[DFT-HSE06] rhombohedral La3Y5S8 (space group R-3m), Se substituting for S (next to 2 La and 4 Y), substitution level 1/16: density of electronic states g(E) within roughly 0.4 eV on either side of the Fermi level = 0.398 states/eV per atom
[DFT-PBEsol] LaPtGeSi (space group P21/m), (110) surface, 9.0 Å film: γ_surf = 1.47 J m-2
[r2SCAN+rVV10] cubic lutetium dodecaboride (LuB12) (space group Fm-3m), (001)-oriented surface, slab thickness = 11.1 Å: workfunction = 5.53 eV; vs expt.: LuB12 (phase not stated): work function = 4.3 eV (compact sample, effective value at 1900 K, thermionic emission)
[HSE06+D3(BJ)] monoclinic BiSb3S2Se4 (space group Pm): calculated band gap = 0.87 eV
[DFT-r2SCAN] tetragonal NiNbGe2 (space group P4/nmm), neutral Ge vacancy defect (4-fold site), 32-site supercell: density of electronic states g(E) within roughly 0.4 eV on either side of the Fermi level = 0.544 states/eV per atom, spin polarization ratio near the Fermi energy = -9.44 %, largest single-site spin moment (m_max) = 0.344 μ_B
[DFT-r2SCAN] hexagonal TbGa2 (space group P6/mmm): density of electronic states g(E) within roughly 0.2 eV on either side of the Fermi level = 0.894 states/eV per atom, average band velocity magnitude at E_F = 2.858 10⁵ m/s, spin polarization ratio near the Fermi energy = -61.38 %, largest single-site spin moment (m_max) = 6.022 μ_B
[DFT-r2SCAN] Sc3FeC3 (space group Cmcm), Os substituting for Fe, 1 in 4: substitution energy E_sub = -0.90 eV
[HSEsol] CaMg2AsSb (space group P3m1), (11-20) surface, 6.7 Å film: calculated direct gap E_g,dir = 1.453 eV
[WC] hexagonal Sr3FeN3 (space group P6_3/m): density of electronic states g(E) within roughly 0.4 eV on either side of the Fermi level = 0.343 states/eV per atom, largest single-site spin moment (m_max) = 1.659 μ_B
[DFT-r2SCAN] rhombohedral Nb2Ti3C5 (space group R-3m), neutral C vacancy defect (site 1 of 3), 40-atom supercell, referenced to the pure elements: energy of formation = 0.97 eV
[DFT-PBEsol] orthorhombic K2Na3LiNi2O4 (space group C222): magnetic moment per atom = 0.17 μ_B/atom
[DFT-PBEsol] Hf5ZrCo4 (space group P4/mmm): cell volume per atom = 16.4 Å^3/atom
[r2SCAN+D3(BJ)] Sn4S4Te3Se (space group Pm): reflectivity R(λ = 589 nm) = 33.27 %, real part of the complex refractive index at 589 nm = 3.454, absorption index k at 589 nm = 0.931, real part of the complex refractive index at 193 nm = 1.578, absorption index k at 193 nm = 2.507
[DFT-PBEsol] orthorhombic Pt5HgAl2 (space group Cmmm): density of electronic states g(E) within roughly 0.4 eV on either side of the Fermi level = 0.204 states/eV per atom
[DFT-r2SCAN] cubic Cs2RbGaF6 (space group Fm-3m), O substituting for F, substitution level 1/18: total spin magnetic moment of the cell = 1 μ_B, largest single-site spin moment (m_max) = 0.853 μ_B
[DFT-PBEsol] K4SrCd3Bi4 (space group I-42m): formation energy per atom = -0.41 eV/atom
[DFT-r2SCAN] Fe2Pt3Ni4 (space group C2/m): formation energy per atom = -0.20 eV/atom
[DFT-HSE06] tetragonal BaSr2Mg (space group P4mm): calculated band gap = 0.00 eV
[DFT-HSE06] monoclinic TlNi3O6 (space group C2/m), (100)-oriented surface, slab thickness = 9.4 Å (remark: doubtful): calculated band gap = 1.36 eV
[DFT-HSE06] tetragonal TiGaAl (space group I4_1/amd), (001)-oriented surface, slab thickness = 18.0 Å (remark: doubtful: it includes the strain energy of another functional's geometry): γ_surf = 1.74 J m-2
[r2SCAN+SOC] hexagonal Sr6RhSb2 (space group P-62m), (10-10)-oriented surface, slab thickness = 7.5 Å: workfunction = 2.54 eV
[DFT-r2SCAN] orthorhombic BaIn (space group Cmcm): cell volume per atom = 36.4 Å^3/atom
[SG4] trigonal ZrTiAs2 (space group P-3m1), (11-20)-oriented surface, slab thickness = 7.4 Å: density of electronic states g(E) within roughly 0.2 eV on either side of the Fermi level = 0.743 states/eV per atom
[DFT-PBEsol] monoclinic Cs5H4Br (space group C2/m): B_0 = 9 GPa